DFT results

## wurtzite GaN with Sr on 8.33% of the cation sites and Hf on 8.33% of the cation sites, stress-free, one quasi-random Ga40Sr4Hf4N48 cell
DFT-HSE06 results
remark: this method missed its lab check
computed E_g (counting any defect levels): 2.62 eV

## adsorbate-free MgO(100), gain peak (mostly the rock of CH3 bonded to N; the higher in wavenumber of 2 such) in the infrared difference spectrum (after less before, reacting groups only, field normal to the surface, 20 cm-1 line width) of the step SiMe3(NMe2) → SiMe3* + NMe2*, lateral cell size 1.4 nm²
r2SCAN+rVV10 results
remark: not checked against measurements; the product may have lower forms
gain in integrated IR intensity per cell, taken as that of one line of matching height: 5.2 km/mol

## yttrium-doped tetragonal ZrO₂ (space group P42/nmc) with Y on 12.5% of its cation sites and compensating vacancies on 3.12% of its O sites, Zr₂₈Y₄O₆₂ SQS supercell, one configuration, matched to the polar phase's (001) plane at -2% biaxial strain, own lowest-energy orientation
r2SCAN+rVV10 results
remark: not checked against measurements
shortest lattice parameter of the pseudocubic cell: 4.999 Å
intermediate pseudo-cubic cell parameter: 5.177 Å
maximum pseudocubic lattice parameter: 5.182 Å

## α-quartz SiO₂, magnesium–germanium complex (MgSi–GeSi), charge -1, spin 1/2, about C1 symmetry, nucleus: Ge with 4 O at 1.73 to 1.74 Å, part of the defect, 1.74 Å from the atom with the most spin
DFT-HSE06 results
remark: HSE06, which gave the structure, may spread the hole too far; the isotropic part lacks core polarization
principal HFCC A(⁷³Ge), smallest in magnitude: 16.4 MHz
intermediate-magnitude principal value of the ⁷³Ge hyperfine tensor: 17.3 MHz
germanium-73 hyperfine interaction along the principal axis of strongest coupling: 17.6 MHz

## Ir in place of one Mo atom 1.2 Å below the Si-terminated hexagonal MoSi2(10-11) surface
rev-vdW-DF2 results
Ir height above the topmost atoms of the clean surface: -1.33 Å
off-site relaxation distance of iridium: 0.13 Å
minimum Ir–Si interatomic distance: 2.45 Å
net Bader charge of Ir: -1.31 e
maximal displacement magnitude among host atoms: 0.12 Å

## non-crystalline InGaZnO₄, O atom (bonded to 1 In, 1 Ga and 1 Zn; 2.67 Å from the defect) at interstitial H (charge +1; as a hydroxyl; nearest metals Ga at 2.6 Å, In at 2.7 Å, In at 2.7 Å, Ga at 3.0 Å and Zn at 3.4 Å)
LAK on r2SCAN geometries results
remark: such values missed their lab check; a learned potential made the glass; includes a lasting rearrangement of the glass
¹⁷O QCC (C_Q): 4.93 MHz

## α-AlF₃(011̄2) plus one AlF₃ unit, reaction Al* + F* + Htfac(g) → Al(tfac)* + HF(g) (tfac = trifluoroacetylacetonate) at the added Al atom (originally bonded to 5 F), lateral cell area of 1.92 nm²
r2SCAN+rVV10 results
remark: not checked against measurements; a state may be metastable
reaction energy of the ligand's uptake: -0.55 eV

## Ge(001)-(2×1) with no spectator adsorbates around the reaction site, reaction Br* + H* → HBr(g) (recombinative desorption) at the two atoms of one dimer (Ge-Br and Sn-H), 2.56 nm² slab cell
transition-state theory on HSE06-D3(BJ)//r2SCAN+rVV10 results
remark: r2SCAN+rVV10 missed its lab check on barriers; the products lie above the transition state
decadic logarithm of the kinetic constant for passing over the barrier, k in s⁻¹, at 300 °C: 0.4
decadic logarithm of the kinetic constant for passing over the barrier, k in s⁻¹, at 400 °C: 2.2
decadic logarithm of the kinetic constant for passing over the barrier, k in s⁻¹, at 500 °C: 3.6

## monoclinic HfO2 (space group P21/c), N on O's site next to Nb on Hf's site, charge 0, on the O site with 4 Hf at 2.14 to 2.25 Å
DFT-r2SCAN results
q_Bader(O) for one atom 3.1 Å from the defect center: -1.27 e
q_Bader(O) for one atom 3.2 Å from the defect center: -1.29 e
average Bader charge of 2 O atoms 3.3 Å from the defect center: -1.29 e
q_Bader(O) for one atom 3.4 Å from the defect center: -1.35 e
q_Bader(O) for one atom 3.7 Å from the defect center: -1.35 e
q_Bader(Hf) for one atom 4.6 Å from the defect center: 2.65 e

## Ta (space group P4₂/mnm), carbon diffusing interstitially, approximately isotropic, value for the fastest direction, CH₄ and H₂ at 1 bar each, hypothetical dilute solid solution with no compound phases
PBEsol + harmonic transition-state theory on rescaled r2SCAN geometries and vibrations results
remark: the same calculation in r2SCAN missed its lab check on diffusivities; beyond the dilute limit, so only a formal value
common logarithm of the permeability coefficient in atoms per metre per second at 100 °C: 11.4
common logarithm of the permeability coefficient in atoms per metre per second at 400 °C: 18.7
common logarithm of the permeability coefficient in atoms per metre per second at 800 °C: 22.2

## the gas-phase protolysis HfI4 + CH3CH(CH3)OH → Hf(CH3CH(CH3)O)I3 + HI
PW6B95-D3(BJ)//ωB97X-D3(BJ) results
remark: the same calculation in ωB97M-V missed its lab check on transition metals' reaction enthalpies
reaction enthalpy ΔH_r (298 K): -25.1 kJ mol⁻¹

## Zn diffusion along the coincidence interface of Cu(111) with Al-terminated α-Al₂O₃(0001), near-coincidence 13:4 cell, rotated through 13.9°, Al₂O₃ layer under -4.2% and -4.2% in-plane strain
DFT-PBEsol results
remark: the same calculation in r2SCAN missed its lab check; an idealized interface; metastable, as the host can rebuild around the defect; the cell's two interfaces act on each other across the thin layer
activation energy for diffusion along [1̄01] (including any defect formation energy): 1.61 eV
activation energy for diffusion along [12̄1] (including any defect formation energy): 1.61 eV
activation energy difference relative to bulk diffusion, along the easiest direction: -0.40 eV
activation enthalpy of s·δ·D_gb relative to volume diffusion, lowest-energy direction: -0.91 eV

## wurtzite CdS (space group P6₃mc), potassium replacing cadmium (KCd)
DD-RSH-CAM results
nearest-neighbour distance d_NN of K (neighbour: S), charge +2: 2.88 Å
displacement of K from the lattice site in charge state +2: 1.87 Å
nearest-neighbour distance d_NN of K (neighbour: S), charge +1: 2.85 Å
displacement of K from the lattice site in charge state +1: 1.92 Å
nearest-neighbour distance d_NN of K (neighbour: S), charge -1: 2.86 Å
displacement of K from the lattice site in charge state -1: 0.21 Å

## ordered Hf₀.₅Zr₀.₅O₂ (space group Pc), zirconium–oxygen divacancy (VZr–VO), on the O sublattice with 2 Hf and 1 Zr neighbours, average bond length 2.11 Å, total magnetization 0 μB for q = +2 and 1 μB for q = +1, in a metastable structure at q = +2
DFT-r2SCAN results
remark: a lower electronic state was found; one charge would lose its carrier to a band; such energies were too low in their lab check
vertical photoluminescence energy for electron capture at charge +2: 3.12 eV

## encounter complex of Al(CH₃)₂Cl and (CH₃)₃CNH₂ in the gas-phase protolysis yielding Al((CH₃)₃CNH)(CH₃)Cl and CH₄, 2S+1 = 1
ωB97X-D3(BJ) results
H–C distance (bond formed in the reaction): 3.03 Å
hydrogen-carbon bond order from Mayer analysis for the bond that the reaction forms: 0.00

## one Zr atom on free-standing monolayer 1T-PtS2 with two S vacancies, one in each face and as close as they can be
RPBE on r2SCAN+rVV10 geometries results
remark: not checked against measurements; may not be converged; the empty opening is metastable; a trap on the path costs more to leave; leaving the opening costs more
permeation barrier across the sheet, referenced to the landing site: 0.09 eV

## amorphous gallium zinc oxide with an atomic Ga:Zn ratio of 1:1, O atom (bonded to 3 Ga; 2.95 Å from the defect) at an O vacancy (charge +2; the missing O was bonded to 2 Ga and 1 Zn; nearest metals Ga at 1.9 Å, Zn at 2.0 Å, Ga at 2.7 Å, Ga at 3.3 Å and Zn at 3.4 Å)
DFT-r2SCAN results
remark: not checked against measurements; a learned potential made the glass; without the cell's charged background, about 0.2 eV higher per unit of positive charge; with the core hole its sign may differ
initial-state O 1s core-level binding energy shift relative to the O average in the defect-free film: 0.89 eV
O 1s BE shift (initial state only, same atom, defective minus pristine): 0.26 eV

## a shorted capacitor of polar (Pca21) Hf0.5Zr0.5O2 (001) between RuAl(110) electrodes, 8 cation planes thick, ordered alloy, CsCl-type RuAl strained to fit the film, abrupt single-domain model, polarization counted from cubic fluorite, with 1/2 O added and 1/2 H added for each outermost cation at its top interface, polarized away from the top interface, at the interface that the polarization points away from
r2SCAN+rVV10 results
remark: not checked against measurements
areal density of H(film)–Ru(electrode) contacts: 5.0 per nm²
minimum distance between H in the film and Ru in the electrode: 1.66 Å
average H(film)–Ru(electrode) contact distance: 1.73 Å
areal density of O(film)–Al(electrode) contacts: 12.6 per nm²
minimum distance between O in the film and Al in the electrode: 1.83 Å
average O(film)–Al(electrode) contact distance: 1.88 Å

## polar orthorhombic (Pca21) ZrO2 with Mg on 3.12% of the cation sites and W on 3.12% of the cation sites, stress-free, one quasi-random Zr30MgWO64 cell, uniform polarization reversal through the tetragonal structure
DFT (LDA) results
remark: the same calculation in r2SCAN+rVV10 missed its lab check; real films switch at far lower fields
E_c,int from the path's maximum slope, forward direction: 9.6 MV/cm
intrinsic coercive field from the maximum slope of the switching path, backward: 9.7 MV/cm

## amorphous indium zinc oxide with an atomic In:Zn ratio of 5:1, O atom (bonded to 3 In and 1 Zn at 1.96 to 2.22 Å), quenched structure 3, no defects
DFT-r2SCAN results
remark: such values missed their lab check; a learned potential made the glass
¹⁷O QCC (C_Q): -2.19 MHz
electric-field-gradient (EFG) asymmetry η: 0.45

## Cl-containing As vacancy near the interface of Al₂O₃ on an As-terminated In₀.₅Ga₀.₅As(001) surface, top interface Al₂O₃/In₀.₅Ga₀.₅As(001) with As termination, no. 1, 1.1 Å on the In₀.₅Ga₀.₅As side
TASK results
remark: one site in one model; shallow levels aren't counted; includes a wider rearrangement of the stack; its depth differs with its charge
charge state with minimum formation energy at the In₀.₅Ga₀.₅As VBM: 2 e
stable charge state at the CBM of In₀.₅Ga₀.₅As: 0.00 e

## the reaction SiHCl3* → SiCl3* + H* on Si-terminated PtSi(011) (axes b < a < c) precovered with 15.8 Si per nm², 1.58 nm² cell
r2SCAN+rVV10//rev-vdW-DF2 results
remark: the same calculation in rev-vdW-DF2 missed its lab check on clean surfaces' barriers; the saddle has no imaginary mode on a rigid slab; the search may have missed a lower arrangement of the layer; the clean surface was searched harder than the layer; it binds differently on the clean surface
coverage-induced shift of the transition-state energy from its clean-surface value, both relative to the gas phase: 0.35 eV

## solid Ho(C5H4SiMe3)3 (C5H4SiMe3 has SMILES C[Si](C)(C)c1cc[cH-]c1), molecular crystal, space group Pbca, Z = 8
r2SCAN-D4//rev-vdW-DF2 results
remark: the same calculation in rev-vdW-DF2 missed its lab check on differences between like compounds
ΔE_sub (static, no vibrations): 132.5 kJ mol⁻¹
latent heat of sublimation at 298 K, estimated by subtracting 2RT from the static energy: 127.5 kJ mol⁻¹
ΔE_disp (D4 part of the static sublimation energy): 96.7 kJ mol⁻¹

## GaN, lithium–calcium complex (LiGa–CaGa), charge -2, spin 1/2, about Cs symmetry, nucleus: N with 3 Ga at 1.88 to 1.89 Å and 1 Li at 2.00 Å, 3.11 Å from the atom with the most spin, mean of 2 alike
DFT-HSE06 results
smallest-magnitude principal value of the ¹⁴N hyperfine tensor: 1.25 MHz
nitrogen-14 hyperfine interaction tensor eigenvalue with the middle absolute value: 1.29 MHz
¹⁴N HFC tensor principal value of greatest magnitude: 4.79 MHz
core contribution to A_iso(¹⁴N): -1.00 MHz

## amorphous In-Ga-Zn oxide (In:Ga:Zn = 4:1:1), In atom (neighbours O at 2.10, 2.14, 2.32, 2.33 and 2.44 Å; H at 1.85 Å; nearest metal In at 3.15 Å; 1.85 Å from the defect) at an O vacancy holding one H (charge +1; as H on metal; the missing O was bonded to 3 In; nearest metals In at 2.1 Å, In at 2.3 Å, In at 2.5 Å, In at 3.1 Å and In at 3.2 Å)
DFT-r2SCAN results
remark: not checked against measurements; a learned potential made the glass; without the cell's charged background, about 0.2 eV higher per unit of positive charge; with the core hole its sign may differ
initial-state In 1s core-level binding energy shift relative to the In average in the defect-free film: 0.49 eV
In 1s BE shift (initial state only, same atom, defective minus pristine): 0.44 eV

## bare Rh(111) surface, band of the up-and-down vibration of H bonded to three Rh (mixed with the in-plane vibration of H bonded to three Rh; one mode per cell) at the reacting site after the step SiH2Cl* → SiH2* + Cl* (earlier: SiH2Cl2 dissociates at its bond to Cl), lateral cell size 1.0 nm²
r2SCAN+rVV10 results
remark: not checked against measurements; the product may have lower forms
out-of-plane IR intensity per cell: 0.0 km/mol

## an extra Ti atom in silicon-rich hydrogenated amorphous silicon nitride (SiN:H) with 13% H, mean over cells' lowest sites
DFT-r2SCAN results
remark: not checked against measurements; the glass is a bond-switching model; the guest binds to a flaw of the glass in some cells; inside a band
triple donor level (+2/+3) above E_v: -0.74 eV

## hydroxylated w-ZnO(101̄0) (3.0 terminal OH, 3.0 bridging OH and 3.0 H₂O per nm²), reaction O-H* + InMe3 → O-InMe2* + CH4 (first ligand exchange), 1.34 nm² slab cell
transition-state theory on rev-vdW-DF2//r2SCAN+rVV10 results
remark: r2SCAN+rVV10 missed its lab check on barriers
decadic logarithm of the rate per available site in 1/s, from the gas phase over the barrier, at 1 Torr and 100 °C: 3.4
decadic logarithm of the rate per available site in 1/s, from the gas phase over the barrier, at 1 Torr and 200 °C: 2.7
decadic logarithm of the rate per available site in 1/s, from the gas phase over the barrier, at 1 Torr and 300 °C: 2.2
decadic logarithm of the rate per available site in 1/s, from the gas phase over the barrier, at 1 Torr and 400 °C: 1.9

## ZrSiO4 (space group I41/amd), N on O's site, net spin 2 μB at charge +3 and 1 μB at charge +2, in a metastable form at charge +2
DD-r2SCAN + one-dimensional multiphonon theory with HSE06 coupling results
remark: one charge is never the lowest (negative U); the same atoms are lower as another defect; one vibration describes it poorly; the repulsion is overstated; such values missed their lab check badly, and real capture can be far faster
direct multiphonon-emission cross section for valence-band hole capture at 300 K, q = +2: 6.5e-22 cm²

## rhombohedral LaAlO₃, strontium–fluorine complex (SrLa–FO), minimum-energy configuration at every charge state
DD-r2SCAN results
remark: not checked against measurements
donor level (0/+1) above E_v: 0.50 eV

## (100) silicon with a 2×1 dimer reconstruction and every dimer atom singly H-terminated, etch step H2O2(g) → H2O (near the surface, with no covalent bond to it) + O (on the site's neighbour Si and a further Si), with the surface's Si-Si parted (the first reaction of H2O2 near the Si-Si back bond of (*Si)2(*SiH)SiH; biaxially strained by -2%), periodic slab with a lateral area of 1.14 nm²
HSE06-D3(BJ)//r2SCAN+rVV10 results
remark: r2SCAN+rVV10 missed its lab check on barriers; a structure isn't fully relaxed; another bond may react more easily
backward barrier: 3.05 eV

## amorphous gallium zinc oxide with an atomic Ga:Zn ratio of 5:1, Ga atom (neighbours O at 1.81, 1.82, 1.84 and 1.92 Å; nearest metal Ga at 2.95 Å; 2.69 Å from the defect) at an O vacancy with two H 3.8 and 4.0 Å away (charge +1; as unbonded H and H on metal; the missing O was bonded to 3 Ga; the metals nearest to the vacant site are Ga at 1.7 Å, Ga at 2.1 Å, Ga at 2.5 Å, Ga at 3.0 Å and Ga at 3.4 Å)
DFT-r2SCAN results
remark: a learned potential made the glass; this method's Ga and In couplings were 30 to 70% too small in two measured radicals; the isotropic part lacks core polarization; this form is never the stable one in HSE06
isotropic hyperfine parameter for ⁶⁹Ga: -33.8 MHz
gallium-69 principal hyperfine value of least magnitude: -32.9 MHz
principal ⁶⁹Ga HFCC (middle in magnitude): -33.9 MHz
principal ⁶⁹Ga hyperfine coupling constant of largest magnitude: -34.4 MHz